Simulation summary

## Hf2CrAl (space group P4/mmm)
r²SCAN results
mean Bader basin volume V_Bader of Hf: 16.5 Å³
mean Bader basin volume V_Bader of Cr: 17.4 Å³
mean Bader basin volume V_Bader of Al: 20.2 Å³

## La4Rh2I (space group R-3m)
r²SCAN+rVV10 results
mean Bader basin volume V_Bader of La: 29.5 Å³
mean Bader basin volume V_Bader of Rh: 32.0 Å³
mean Bader basin volume V_Bader of I: 43.4 Å³

## MgIrGa4 (space group C2/m)
r²SCAN results
mean Bader basin volume V_Bader of Mg: 6.0 Å³
mean Bader basin volume V_Bader of Ir: 23.9 Å³
mean Bader basin volume V_Bader of Ga: 18.0 Å³

## Sr2Mg6RhIr (space group Fm-3m)
r²SCAN results
mean Bader basin volume V_Bader of Sr: 23.9 Å³
mean Bader basin volume V_Bader of Mg: 11.8 Å³
mean Bader basin volume V_Bader of Rh: 68.9 Å³
mean Bader basin volume V_Bader of Ir: 70.7 Å³

## Li5TaO5 (space group C2/c)
r²SCAN results
mean Bader basin volume V_Bader of Li: 3.1 Å³
mean Bader basin volume V_Bader of Ta: 10.6 Å³
mean Bader basin volume V_Bader of O: 17.3 Å³

## YbCd2Sb2 (space group P-3m1)
r²SCAN+rVV10 results
mean Bader basin volume V_Bader of Yb: 18.6 Å³
mean Bader basin volume V_Bader of Cd: 23.3 Å³
mean Bader basin volume V_Bader of Sb: 37.0 Å³

## IrBe2 (space group Cmcm)
r²SCAN results
mean Bader basin volume V_Bader of Ir: 26.2 Å³
mean Bader basin volume V_Bader of Be: 2.0 Å³

## MnAg2Au (space group Pmm2)
r²SCAN results
mean Bader basin volume V_Bader of Mn: 12.0 Å³
mean Bader basin volume V_Bader of Ag: 17.6 Å³
mean Bader basin volume V_Bader of Au: 20.9 Å³

## Ca2Y3NpN6 (space group C2/m)
r²SCAN results
mean Bader basin volume V_Bader of Ca: 11.9 Å³
mean Bader basin volume V_Bader of Y: 13.2 Å³
mean Bader basin volume V_Bader of Np: 16.4 Å³
mean Bader basin volume V_Bader of N: 16.1 Å³

## TaPt2Cu2 (space group C2/m)
r²SCAN results
mean Bader basin volume V_Bader of Ta: 12.3 Å³
mean Bader basin volume V_Bader of Pt: 18.1 Å³
mean Bader basin volume V_Bader of Cu: 11.4 Å³

## FeHf4S8 (space group C2/m)
r²SCAN results
mean Bader basin volume V_Bader of Fe: 11.5 Å³
mean Bader basin volume V_Bader of Hf: 12.3 Å³
mean Bader basin volume V_Bader of S: 25.4 Å³

## HfTi2PtN (space group P4/mmm)
r²SCAN results
mean Bader basin volume V_Bader of Hf: 12.6 Å³
mean Bader basin volume V_Bader of Ti: 10.0 Å³
mean Bader basin volume V_Bader of Pt: 29.3 Å³
mean Bader basin volume V_Bader of N: 11.0 Å³

## Y6RhBr10 (space group P-1)
r²SCAN+rVV10 results
mean Bader basin volume V_Bader of Y: 16.2 Å³
mean Bader basin volume V_Bader of Rh: 36.7 Å³
mean Bader basin volume V_Bader of Br: 38.4 Å³

## Cu8AgAl4 (space group Pmm2)
r²SCAN results
mean Bader basin volume V_Bader of Cu: 14.8 Å³
mean Bader basin volume V_Bader of Ag: 20.5 Å³
mean Bader basin volume V_Bader of Al: 8.3 Å³

## TiNb2Al2 (space group P4/mbm)
r²SCAN results
mean Bader basin volume V_Bader of Ti: 12.8 Å³
mean Bader basin volume V_Bader of Nb: 20.1 Å³
mean Bader basin volume V_Bader of Al: 15.3 Å³

## Ca2InBiSb (space group P21/m)
r²SCAN+rVV10 results
mean Bader basin volume V_Bader of Ca: 15.7 Å³
mean Bader basin volume V_Bader of In: 27.4 Å³
mean Bader basin volume V_Bader of Bi: 44.1 Å³
mean Bader basin volume V_Bader of Sb: 50.3 Å³

## CaRh4Ga2Si (space group R-3m)
r²SCAN results
mean Bader basin volume V_Bader of Ca: 12.4 Å³
mean Bader basin volume V_Bader of Rh: 18.5 Å³
mean Bader basin volume V_Bader of Ga: 13.6 Å³
mean Bader basin volume V_Bader of Si: 9.2 Å³

## PaTi6Sn4 (space group R-3m)
r²SCAN results
mean Bader basin volume V_Bader of Pa: 23.8 Å³
mean Bader basin volume V_Bader of Ti: 13.9 Å³
mean Bader basin volume V_Bader of Sn: 28.7 Å³

## HfNb2Te2 (space group I4/mmm)
r²SCAN+rVV10 results
mean Bader basin volume V_Bader of Hf: 16.1 Å³
mean Bader basin volume V_Bader of Nb: 18.7 Å³
mean Bader basin volume V_Bader of Te: 30.7 Å³

## HfZr3Mo8 (space group R3m)
r²SCAN results
mean Bader basin volume V_Bader of Hf: 15.2 Å³
mean Bader basin volume V_Bader of Zr: 14.8 Å³
mean Bader basin volume V_Bader of Mo: 19.8 Å³

## InGaBr3 (space group P21/c)
r²SCAN+rVV10 results
mean Bader basin volume V_Bader of In: 30.6 Å³
mean Bader basin volume V_Bader of Ga: 15.7 Å³
mean Bader basin volume V_Bader of Br: 38.4 Å³

## YAuGa3 (space group I4mm)
r²SCAN results
mean Bader basin volume V_Bader of Y: 16.6 Å³
mean Bader basin volume V_Bader of Au: 26.2 Å³
mean Bader basin volume V_Bader of Ga: 17.6 Å³

## Ni3Sb4O6F6 (space group I-43m)
r²SCAN+U results
mean Bader basin volume V_Bader of Ni: 8.5 Å³
mean Bader basin volume V_Bader of Sb: 19.8 Å³
mean Bader basin volume V_Bader of O: 13.6 Å³
mean Bader basin volume V_Bader of F: 13.3 Å³

## NiFeCrO4 (space group P21)
r²SCAN+U results
mean Bader basin volume V_Bader of Ni: 11.0 Å³
mean Bader basin volume V_Bader of Fe: 7.5 Å³
mean Bader basin volume V_Bader of Cr: 7.6 Å³
mean Bader basin volume V_Bader of O: 11.9 Å³

## Sc2NiAg (space group P4/mmm)
r²SCAN results
mean Bader basin volume V_Bader of Sc: 11.5 Å³
mean Bader basin volume V_Bader of Ni: 22.0 Å³
mean Bader basin volume V_Bader of Ag: 25.8 Å³

## NbSeS (space group P63mc)
r²SCAN+rVV10 results
mean Bader basin volume V_Bader of Nb: 13.2 Å³
mean Bader basin volume V_Bader of Se: 25.7 Å³
mean Bader basin volume V_Bader of S: 23.7 Å³

## CaRh2GeSi (space group P4/nmm)
r²SCAN results
mean Bader basin volume V_Bader of Ca: 12.9 Å³
mean Bader basin volume V_Bader of Rh: 21.2 Å³
mean Bader basin volume V_Bader of Ge: 16.6 Å³
mean Bader basin volume V_Bader of Si: 13.8 Å³

## ScCoSn (space group Pnma)
r²SCAN results
mean Bader basin volume V_Bader of Sc: 11.9 Å³
mean Bader basin volume V_Bader of Co: 17.2 Å³
mean Bader basin volume V_Bader of Sn: 26.4 Å³

## PdUCl6 (space group C2/m)
r²SCAN+rVV10 results
mean Bader basin volume V_Bader of Pd: 17.8 Å³
mean Bader basin volume V_Bader of U: 17.4 Å³
mean Bader basin volume V_Bader of Cl: 28.7 Å³

## K2BeSnS4 (space group I-4)
r²SCAN+rVV10 results
mean Bader basin volume V_Bader of K: 21.0 Å³
mean Bader basin volume V_Bader of Be: 2.1 Å³
mean Bader basin volume V_Bader of Sn: 18.6 Å³
mean Bader basin volume V_Bader of S: 33.1 Å³

## TaFeP (space group Pnma)
r²SCAN results
mean Bader basin volume V_Bader of Ta: 12.6 Å³
mean Bader basin volume V_Bader of Fe: 10.3 Å³
mean Bader basin volume V_Bader of P: 14.4 Å³

## K3IF8 (space group I4/mmm)
r²SCAN results
mean Bader basin volume V_Bader of K: 18.9 Å³
mean Bader basin volume V_Bader of I: 11.8 Å³
mean Bader basin volume V_Bader of F: 15.2 Å³